Calculated properties

Formula; Space group; Case; Theory; Remark; Result
AgMo; #65; uniaxial strain ε = +1% along [001]; LAK; doubtful; mean Fermi velocity 5.274 10⁵ m/s
NiMo3; #221; lattice fixed to that of Fe3Ni; SCAN; doubtful; density of states within about 0.2 eV of the Fermi level 0.481 states/eV per atom
HfSiGe2; #115; -; DFT (LDA); -; volume 23.7 Å³ per atom
SiGe; #194; -; SevenNet-0 (machine-learned potential); doubtful: it relaxed to a cell whose proportions differ from the given one's by over 8%; bulk modulus 89 GPa
HgPbTe2; #156; -; rVV10; doubtful: the gap is so narrow that the bands may be inverted; hole mass (harmonic mean over directions) 0.431 m_e
Nb3Hf2CN4; #71; -; DFT (PBEsol); -; formation energy -1.34 eV per atom
SnIn2Ag4Sb; #25; 6 GPa; DFT (PBEsol); -; density of states within about 0.2 eV of the Fermi level 0.381 states/eV per atom
Al5AgMoW; #123; +2.4% biaxial strain parallel to (100); DFT (r2SCAN); -; volume 15.7 Å³ per atom